DFT results

magnesium segregated at the Mo(110)∥TiN(001) coincidence interface, one impurity atom per 0.84 nm², near-coincidence match of 12:10 surface cells, in-plane rotation 26.2°, misfit accommodated by straining TiN -1.9% and -4.1% / r2SCAN (remark: this method missed its lab check; an idealized interface, with no sites tried inside the TiN; the fracture surfaces are metastable) / free-surface minus interface segregation energy per solute atom (Rice-Wang, negative = embrittling), with the solute on the TiN fracture surface: 1.04 eV / shift in the work of separation per unit interface area due to segregation, for cleavage leaving the solute on TiN: 0.20 J/m²
zinc-blende GaAs in F-43m, O on As's site next to Sn on Ga's site, charge 0, C3v symmetry / PBEsol at r²SCAN's lattice / average O–Ga bond length (3 bonds of the defect O, 64-site supercell, single k-point): 2.005 Å
amorphous Ga-Zn oxide (Ga:Zn = 2:1), Zn atom (bonded to 4 O; 3.36 Å from the defect) at interstitial H (charge -1; as a hydroxyl; nearest metals Zn at 2.3 Å, Ga at 2.5 Å, Ga at 3.1 Å, Zn at 3.4 Å and Ga at 3.4 Å) / LAK on r²SCAN geometries (remark: such values missed their lab check; a learned potential made the glass; metals trap two of the electrons) / electric quadrupole interaction constant C_Q(⁶⁷Zn): -23.9 MHz
a-Ga-Zn-O (cation ratio Ga:Zn = 1:5), Zn atom (bonded to 4 O; 3.34 Å from the defect) at an O vacancy holding one H (charge +1; as H on metal; the missing O was bonded to 1 Ga and 3 Zn; nearest metals Zn at 1.7 Å, Zn at 2.1 Å, Zn at 2.2 Å, Ga at 3.0 Å and Zn at 3.4 Å) / r2SCAN (remark: not checked against measurements; a learned potential made the glass; without the cell's charged background, about 0.2 eV higher per unit of positive charge; with the core hole its sign may differ) / initial-state ΔBE(Zn 1s) vs. the Zn mean in the defect-free film: -0.02 eV / initial-state zinc 1s core-electron binding energy minus that of the same atom without the defect: -0.05 eV